{"compound": "amorphous In-Ga-Zn oxide (In:Ga:Zn = 5:1:3)", "system": "40 In atoms, defect-free, quenched sample 6", "method": "r²SCAN", "remark": "not checked against measurements; a learned potential made the glass", "standard deviation over atoms of the initial-state In 1s shift [eV]": 0.20, "lowest initial-state In 1s binding-energy shift (relative to their mean) [eV]": -0.41, "highest initial-state In 1s binding-energy shift (relative to their mean) [eV]": 0.39}